Calculated properties

Q: What does HSE06@PBE give for alpha-B (#166) (+1.5% strain applied along the [1$\bar{1}$00] axis)?
A: The computed smallest direct gap is 2.602 eV.
Measurements on B (amorphous) find a smallest direct gap of 1.38 eV (film, from spectral dependence of imaginary permittivity, optical constants).

Task: estimate the PET-OMat-S+D3(BJ) (machine-learned potential) result for ordered In$_{0.5}$Ga$_{0.5}$S$_{0.25}$Se$_{0.75}$ (#156) (+4.5% biaxial (0001) strain at constant perpendicular cell length).
Answer: energy relative to the unstrained cell 30.41 meV/atom and mean in-plane stress, positive in tension 3.744 GPa

Task: estimate the PBEsol result for HfSiO$_4$ (#65) (at a pressure of 5 GPa).
Answer: lattice constant a 6.292 Å, lattice constant b 6.454 Å, lattice constant c 2.929 Å, density 7.554 g/cm³, mean distance to the nearest neighbour 1.836 Å and mean distance from the Hf site to its 6 nearest neighbours 2.037 Å
As measured, HfSiO4 (hafnon, I41/amd) at ambient pressure has a density of 6.97 g/cm³ (calculated from X-ray cell, synthetic).

Task: estimate the PBEsol result for a two-dimensional crystal of ordered Hf$_{0.5}$Ti$_{0.5}$SSe (biaxial in-plane strain ε = +6%) (remark: doubtful).
Answer: electron affinity 5.56 eV